Within r²SCAN, Sr₂Au₃Zn₅ (Ibam) is found to have a gold 5d occupation number per atom of 9.8, a band center ε_5d − E_F of occupied Au states of -4.85 eV, a zinc 3d occupation number per atom of 10 and a band center ε_3d − E_F of occupied Zn states of -7.50 eV. HfAuSi (Pnma) was studied in r²SCAN, where its lightness (L*) equals 76, its redness (a*) equals 1, its colour coordinate b* equals 3 and its C* equals 3. Within r²SCAN, CoGa₃ (Pnma) is found to have a volume-normalised absorption cross-section of a small spherical particle in water over 400–700 nm of 8.3 μm²/μm³ and a volume-normalised absorption cross-section of a small spherical particle in water over 700–1350 nm of 5.3 μm²/μm³. Within r²SCAN, La₂YPd₄Ge₃ (P4̄m2) is found to have a position of the reflectivity dip of 420 nm and a reflectivity at the dip of 36 %. Within r²SCAN, TiTaW4 (Cmmm) is found to have an absorptive part ε_2 of the interband dielectric function averaged from 800 to 2500 nm of 36. NiSc₆S₄ (Cmcm) was studied in r²SCAN, where its lightness (L*) equals 72, its redness (a*) equals 4, its colour coordinate b* equals 10 and its C* equals 11. Within r²SCAN, VWMo₃ (Cmcm) is found to have a theoretical E_g^SOC of 0.00 eV. HfAu4Zn3 (P4/mmm) was studied in r²SCAN, where its electronic DOS at the Fermi energy equals 0.37 per eV per atom. Within r2SCAN shifted to the HSE06 gap, TlPt(SO4)2 (C2/m) is found to have a refractive index for 589 nm light polarised at an angle of 31° to the a-axis of 1.88, a real part of the refractive index for E ∥ b at 589 nm of 1.92 and a n (λ = 589 nm, E at 28° to c) of 1.93. Within r²SCAN, Cr₃Rh₂N (P4₁32) is found to have an average volume per atom of 12 Å³ per atom. Within r2SCAN+U shifted to the HSE06 gap, MgFe₂(PO₄)₂ (C2/c) is found to have an energy at which direct absorption first reaches 1 per micrometre of 4.44 eV, a theoretical excess of the optical onset over the energy gap of 0.99 eV, an energy at which direct absorption first reaches 10 per micrometre of 6.38 eV, an α_dir(589 nm) of 0.00 per μm and a η_max of an ideal 0.5 μm thick solar cell (direct transitions only) of 0.1 %. EuMgGa₃ (I4̄m2) was studied in r²SCAN, where its volume-normalised absorption cross-section of a small spherical particle in water over 400–700 nm equals 12 μm²/μm³ and its volume-normalised absorption cross-section of a small spherical particle in water over 700–1350 nm equals 5.5 μm²/μm³. Na₂LiMoCl₆ (R3) was studied in r2SCAN+U, where its ab-plane hole mass equals 2.7 m_0 and its m_h* along c equals 2.3 m_0. Within r²SCAN, Na2SrCeF8 (I-4m2) is found to have an EFG tensor eigenvalue V_zz for Sr of -1.68 ×10²¹ V/m², a Sr quadrupolar asymmetry parameter η_Q of 0.00, a Sr quadrupolar coupling constant C_Q (absolute value) of 12.4 MHz, a highest NQR transition frequency for Sr of 2.06 MHz, an EFG tensor eigenvalue V_zz for Ce of 0.11 ×10²¹ V/m² and a Ce quadrupolar asymmetry parameter η_Q of 0.00. Within r2SCAN+rVV10, PaS₂Cl (Cmcm) is found to have an electron band mass of 6.80 m_0. MoCoB₃ (Cmcm) was studied in r²SCAN, where its Co quadrupolar coupling constant C_Q (absolute value) equals 34.0 MHz and its highest NQR transition frequency for Co equals 7.28 MHz. ordered Ba₀.₇₅Sr₀.₂₅Te (Cmmm) was studied in r2SCAN+rVV10, where its ΔE_hull equals 9 meV per atom, its cohesive energy per atom equals 4.42 eV atom⁻¹, its mass density equals 5.03 g/cc and its ΔH_f (incl. SOC) equals -2.079 eV atom⁻¹. Y7RhS5 (Cmcm) was studied in r²SCAN, where its ω_p equals 2.64 eV, its rms Fermi velocity ⟨v_F²⟩^(1/2) equals 3.71 ×10⁵ m/s, its ρ_0λ product equals 28.6 ×10⁻¹⁶ Ω m², its smallest intraband plasma frequency equals 1.49 eV, its plasma frequency along the direction where it is highest equals 3.45 eV and its ρ × λ (best axis) equals 18.0 ×10⁻¹⁶ Ω m². Ru₆ZnP₄ (P6̄m2) was studied in r²SCAN, where its ⟨q_Bader⟩(Ru) equals 0.06 e, its ⟨q_Bader⟩(Zn) equals 0.68 e and its ⟨q_Bader⟩(P) equals -0.26 e. Cu₅Ge₂ (R3m) was studied in r²SCAN, where its spectral width of the hyperbolic regime equals 0.00 eV and its absorptive part ε_2 of the interband dielectric function averaged from 800 to 2500 nm equals 27. holmium nitride (Fm3̄m) was studied in r²SCAN, where its electron density-of-states effective mass equals 0.56 m_0, its CB effective density of states at 300 K equals 1.1e+19 per cm³, its effective mass of holes equals 0.47 m_0, its valence-band density-of-states effective mass equals 1.2 m_0, its effective density of states for holes at T = 300 K equals 3.2e+19 per cm³ and its energy separation ΔE to the next valence band equals 0.00 eV. Within r2SCAN+rVV10, In2Sn2Bi3 (Cmmm) is found to have an electronic density of states N(E_F) with SO coupling of 0.53 per eV per atom. Ti3Cu2Zn3 (Immm) was studied in r²SCAN, where its nearest-neighbour Cu–Zn distance equals 2.52 Å, its nearest-neighbour Ti–Cu distance equals 2.60 Å, its nearest-neighbour Ti–Zn distance equals 2.76 Å and its shortest Ti–Ti distance equals 2.80 Å. RbIrS₂ (R3m) was studied in r2SCAN shifted to the HSE06 gap, where its theoretical excess of the optical onset over the energy gap equals 0.15 eV, its energy at which direct absorption first reaches 10 per micrometre equals 2.93 eV, its α_dir(589 nm) equals 0.00 per μm and its η_max of an ideal 0.5 μm thick solar cell (direct transitions only) equals 11.9 %.